HSE run on MoNiTa2 [P4/mmm] finished: calculated Eg = 0.00 eV
HSEsol run on Rb4MgP2 [R-3m] (remark: without LO-TO splitting) finished: highest phonon wavenumber at q = 0 (without LO–TO splitting) = 478 cm-1
SevenNet-0 (machine-learned potential) run on AlH5Li2 [P4/mmm] (remark: without LO-TO splitting) finished: highest phonon wavenumber at q = 0 (without LO–TO splitting) = 1837 cm-1
optB86b-vdW run on Cd2HgMg2S5 [R3m] (remark: doubtful: it includes the strain energy of another functional's geometry) finished: E_form = -0.94 eV per atom
PBEsol+DMFT run on Mg3Rh4ZnZr4 [I4mm] finished: maximum dynamically screened moment of a d shell in the paramagnetic state = 0.038 μB, instantaneous d-shell moment (maximum over sites) = 1.132 μB, quasiparticle mass enhancement factor m*/mb = 1.032
r²SCAN run on ordered CuGa0.5Al0.5 [C2/m] finished: avg. NN distance at the Cu site (12 neighbors) = 2.668 Å
GGA-PBEsol run on BaHf4O12Sr3 [P4/mmm], same cell size and shape as BaSr3Ti4O12 finished: lowest optical-branch frequency at the BZ center (negative for an imaginary mode) = -117.5 cm-1, orientationally averaged electronic relative permittivity εr,∞ = 4.634, n∞ (orientational average) = 2.153, signed birefringence (nε − nω) = -0.001
HSE12s run on ScZrRuPt [I-4m2] finished: calculated Eg = 0.00 eV
HSE run on AgCdCuS3SeSn [P1] finished: calculated Eg (direct) = 1.118 eV
r²SCAN run on CrRh4 [I4/m], -0.5% uniaxial strain along [100] finished: DOS within ~0.2 eV of EF = 0.946 states/eV per atom, spin polarization ratio near the Fermi energy = 24.88 %, maximum site-projected spin moment = 2.840 μB, E(ε) − E(0) = 0.310 meV per atom, σ_uniaxial (tensile > 0) = -1.462 GPa
r2SCAN+rVV10 run on Au2BiCu2Sn [I4mm] finished: volume = 18.8 Å³/atom
PET-OMat-S (machine-learned potential) run on C4CrTi4 [I4/m] finished: volume = 10.9 Å³/atom